compound, space group, system, functional, result, experimental value
Ag₃NbSe₄, P4̄3m, -, DFT (PBE), density 4.98 g/cm³; energy above competing phases -62 meV/atom; cohesive energy 3.58 eV/atom, -
U₂NiC₂, I4/mmm, spin polarization neglected, DFT (r2SCAN), density 13.27 g/cm³; cohesive energy 6.36 eV/atom; states at Fermi level 1.464 per eV per atom, -
La2ZnPdO6, P21/c, -, DFT (PBE), density 7.05 g/cm³; energy above competing phases -19 meV/atom; cohesive energy 5.36 eV/atom, -
EuNi₂, P6₃/mmc, -, DFT (r2SCAN), density 9.40 g/cm³; energy above competing phases 27 meV/atom; cohesive energy 3.95 eV/atom; states at Fermi level 1.26 per eV per atom, -
MgAgAs-type YAuPb, -, -, DFT (r2SCAN), density 10.43 g/cm³; energy above competing phases -96 meV/atom; cohesive energy 4.27 eV/atom; states at Fermi level 0.04 per eV per atom, -
ZrSiO4, I41/amd, -, r²SCAN+rVV10, density 4.66 g/cm³; energy above competing phases -51 meV/atom; cohesive energy 7.18 eV/atom, density = 4.68 g/cm³ (zircon (high))
Gd4ZnAl, Pmc21, -, DFT (PBE), density 7.43 g/cm³; energy above competing phases 13 meV/atom; cohesive energy 3.46 eV/atom; states at Fermi level 1.17 per eV per atom, -
PtGaAl, F-43m, -, DFT (r2SCAN), density 9.37 g/cm³; energy above competing phases 7 meV/atom; cohesive energy 4.84 eV/atom; states at Fermi level 0.36 per eV per atom, -
LiFeCr4O8, F-43m, -, r²SCAN+U, density 4.65 g/cm³; energy above competing phases -17 meV/atom, -
Hf₃ZrC₄, Pm3̄m, -, DFT (r2SCAN), density 11.08 g/cm³; energy above competing phases 4 meV/atom; cohesive energy 7.97 eV/atom; states at Fermi level 0.12 per eV per atom, -
MgV2O4, P21/c, -, r²SCAN+U, density 4.40 g/cm³; energy above competing phases 116 meV/atom, "MgV2O4 (spinel, Fd-3m): density = 4.246 g/cm³ (X-ray density)"
DyNi₄B₄, F4̄3m, spin polarization neglected, DFT (PBE), density 8.11 g/cm³; states at Fermi level 0.27 per eV per atom, -
trirutile MgTa₂O₆, -, -, DFT (r2SCAN), density 7.81 g/cm³; cohesive energy 6.99 eV/atom, -
AsSeI, C2/m, -, DFT (r2SCAN), density 5.01 g/cm³; energy above competing phases 15 meV/atom; cohesive energy 2.39 eV/atom, -
diopside-type CaMgGe₂O₆, -, -, DFT (r2SCAN), density 4.28 g/cm³; energy above competing phases -18 meV/atom; cohesive energy 5.32 eV/atom, -
LiGdPb6, Fm-3m, -, DFT (r2SCAN), density 10.25 g/cm³; energy above competing phases 14 meV/atom; cohesive energy 3.07 eV/atom, -